| Compound | Symmetry | System | Method | D(E) averaged from about 0.2 eV below to about 0.2 eV above EF [states/eV per atom] |
|---|---|---|---|---|
| In2NP | R3m | at 8 GPa | r²SCAN+D4 | 0.093 |